compound  system  method  H-F distance (forming bond) [Å]  H-F Mayer bond order (forming bond)
gas-phase TS for protolytic formation of Nb(NH2)2F3 from Nb(NH2)F4 and NH3 with release of HF  on the singlet potential energy surface  ωB97X-D3(BJ)  0.96  0.87